DFT results

| crystal | space group | system | theory | result |
|---|---|---|---|---|
| wurtzite AlN | - | substitutional chromium on the aluminum site (CrAl), charge -2, spin 5/2, about C3v symmetry, nucleus: Al with 4 N at 1.88 to 1.89 Å, 5.1 Å from the atom with the most spin | hybrid DFT (HSE06) | aluminum-27 nuclear quadrupole coupling eQV_zz/h -0.61 MHz; Voronoi spin population of the atom 0.004 electrons; integrated s spin density inside the atomic PAW sphere 0.001 electrons; p-projected spin magnetization within the atom's PAW sphere 0.002 electrons |
| α-Al2O3 | R-3c | Cr on Al's site, charge -1, spin 2, about C1 symmetry, nucleus: Al with 6 O at 1.86 to 1.99 Å, 3.46 Å from the atom with the most spin | DD-PBE0 on HSE06 geometries | aluminum-27 nuclear quadrupole coupling eQV_zz/h -4.21 MHz; Voronoi spin population of the atom 0.003 electrons |